Calculated properties

PBE+U gives powellite (CaMoO4) a highest Γ-point phonon frequency including LO-TO splitting of 884 cm^-1.
B3LYP predicts that rock-salt CoO (Fm-3m) has a highest Γ-point phonon frequency including LO-TO splitting of 549 cm^-1 and a longitudinal-optical (LO) phonon frequency at the Brillouin zone center of 549 cm^-1. When it is measured, the zone-centre LO phonon is 542 cm⁻¹ (NaCl structure).
DFT-r2SCAN predicts that PbF2 (Fm-3m) has a highest Γ-point phonon frequency including LO-TO splitting of 328 cm^-1 and a longitudinal-optical (LO) phonon frequency at the Brillouin zone center of 328 cm^-1. As measured, it has a zone-centre LO phonon of 337 cm⁻¹ (β).
PBEsol+U, on the crystal relaxed again in that, with a U of 3.9 eV on Mn predicts that hausmannite (Mn3O4) has a highest Γ-point phonon frequency including LO-TO splitting of 672 cm^-1.